| crystal | space group | functional | result |
|---|---|---|---|
| K2TcOCl5 | #62 | r2SCAN+rVV10 | hole effective mass along [010] 3.2 m₀; hole mass along the a-axis 41 m₀ |
| CaPbHgO4 | #10 | r2SCAN meta-GGA | hole eff. mass (21° from [101]) 1.9 m₀; hole effective mass along [010] 4.7 m₀; hole eff. mass (9° from [10−1]) 6.8 m₀ |